DFT results

When B27-TiB is calculated with r²SCAN, the temperature coefficient of resistivity at 300 K is 0.47 % per K, the resistivity ρ at T = 77 K is 0.73 μΩ cm, the 300 K resistivity of a 8 nm line along the most conductive of the three axes is 15 μΩ cm, the current-weighted carrier mean free path ℓ (300 K) is 7.3 nm, the Drude momentum relaxation time at 300 K is 15 fs and the electronic contribution to the thermal conductivity at 300 K (Wiedemann–Franz law) is 46 W m⁻¹ K⁻¹. We ran r2SCAN+rVV10 on ZnTe (P6422) and found that its Zn c-axis RMS displacement at 298 K is 0.142 Å, its rms displacement of Zn perpendicular to c at 298 K is 0.134 Å, its Te c-axis RMS displacement at 298 K is 0.125 Å and its rms displacement of Te perpendicular to c at 298 K is 0.105 Å. When YBi2FeO6 (R3) is calculated with r2SCAN+U (remark: without LO-TO splitting), the highest phonon wavenumber at q = 0 (without LO–TO splitting) is 635 cm⁻¹. We ran r²SCAN on SrAu2F8 (I422) and found that its hull distance is 7 meV per atom, its cohesive energy is 3.50 eV atom⁻¹, its mass per unit volume is 5.78 g/cc and its spin-orbit-corrected formation energy per atom is -2.100 eV atom⁻¹. We ran r²SCAN on ErZnAsO (P4/nmm) (remark: without LO-TO splitting) and found that its highest phonon wavenumber at q = 0 (without LO–TO splitting) is 526 cm⁻¹. We ran r²SCAN on Ti3InO (Cmcm) and found that its rms displacement u_rms of O along [100] at T = 298 K is 0.067 Å, its root mean square displacement (RMSD) of O along the crystallographic b axis at 298 K is 0.074 Å and its O c-axis RMS displacement at 298 K is 0.080 Å. We ran r2SCAN+U on columbite-type NiV2O6 (Pbcn) (remark: without LO-TO splitting) and found that its highest phonon wavenumber at q = 0 (without LO–TO splitting) is 902 cm⁻¹. When Cu2AlBS4 (I-4) is calculated with r²SCAN, the max. EO coefficient r_ij is 0.62 pm/V, the largest product of the cubed refractive index and the Pockels coefficient is 10.9 pm/V and the maximum electro-optic figure of merit n³r/ε (ε along the field) is 1.28 pm/V.